First-principles data

r²SCAN+U run on CoF2 (No. 136) finished: shear modulus = 32 GPa, Young's modulus = 89 GPa; vs experimental value: shear modulus 39.22 GPa (rutile, 298 K, Hill average from single-crystal elastic constants, resonance)
r2SCAN meta-GGA run on Hg2O2Rb (No. 2) finished: shear modulus = 10 GPa, Young's modulus = 27 GPa
r²SCAN+rVV10 run on AlCdSbSe (No. 9) finished: shear modulus = 22 GPa, Young's modulus = 58 GPa
r²SCAN+U run on O6RuTi2 (No. 136) finished: shear modulus = 105 GPa, Young's modulus = 275 GPa
r2SCAN meta-GGA run on Mg5NiTe8Zn2 (No. 44) finished: shear modulus = 15 GPa, Young's modulus = 40 GPa
r²SCAN+rVV10 run on BaHgIn2Te4 (No. 125) finished: shear modulus = 17 GPa, Young's modulus = 42 GPa
r²SCAN+U run on CaNi4O6 (No. 63) finished: shear modulus = 65 GPa, Young's modulus = 172 GPa
r²SCAN+U run on Fe9O10 (No. 2) finished: shear modulus = 65 GPa, Young's modulus = 172 GPa
r2SCAN meta-GGA run on Cu2Y (No. 74) finished: shear modulus = 18 GPa, Young's modulus = 52 GPa
r2SCAN meta-GGA run on NiPd (No. 129) finished: shear modulus = 72 GPa, Young's modulus = 193 GPa
r2SCAN meta-GGA run on Co4Ni4Pd (I4/mmm) finished: shear modulus = 96 GPa, Young's modulus = 251 GPa
r2SCAN meta-GGA run on BeOs3Si2Zr3 (No. 189) finished: shear modulus = 122 GPa, Young's modulus = 307 GPa